First-principles data

crystal & case & method & C-H bond length in the transition state (breaking bond) [angstrom] & absolute value of the transition-state imaginary frequency, frozen slab [cm⁻¹] & net adsorbate charge at the transition state from Bader analysis [e] & ΔE_ZPE‡ for the forward reaction [eV] \\
\hline
reaction Ru(PhEt)(chd)* → Ru(cyclo[CH2CHCHCHCHCH])(PhEt)* + H* on Ru(0001) precovered with 3.8 NH per nm² & 1.59 nm² cell, PhEt: ethylbenzene, chd: 1,3-cyclohexadiene & rev-vdW-DF2 & 1.59 & 895 & -0.16 & -0.14 \\